DFT results

Task: estimate the one-shot HSE06 on r2SCAN+rVV10 orbitals and geometries result for a self-supporting (112)-cut sheet of tetragonal anatase (I41/amd) TiO₂ made up of 6 layers of cations (29 Å² surface cell, 1 NH₃ added to each of the top and bottom faces) (remark: not checked against measurements; these methods wrongly put other TiO2 phases below rutile).
Answer: energy relative to the bulk rutile (P42/mnm) phase and free NH3 at 0 K -17.0 meV per cation and energy of the crystal that it was cut from relative to the bulk rutile (P42/mnm) phase -90.5 meV per cation